Computed values

| crystal | case | functional | remark | solute binding energy relative to a substitutional site in bulk Si, negative if bound [eV] |
|---|---|---|---|---|
| Au substituting for Si at the Σ5 (310)[001] symmetric tilt grain boundary in diamond-cubic Si | substituting for Si 0.9 Å from the boundary plane, charge 0, one solute atom per 0.94 nm² | DFT-r2SCAN | not checked against measurements | -0.51 |